{"compound": "reaction RuCp2* → Ru(Cp)* + (Cp)* on Ru(10-15) precovered with 1.8 (Cp) per nm²", "system": "in-plane cell area 1.69 nm²", "method": "harmonic transition-state theory on RPBE//rev-vdW-DF2", "remark": "the barrier may be too high, as the path starts above the reactants' lowest state; may be too fast, as any rise to the separated fragments isn't counted; the reactant is unbound in this method, so this means little", "log10 of the forward rate constant in s⁻¹ (200 °C)": 2.7, "log10 of the forward rate constant in s⁻¹ (300 °C)": 4.4, "log10 of the forward rate constant in s⁻¹ (400 °C)": 5.7}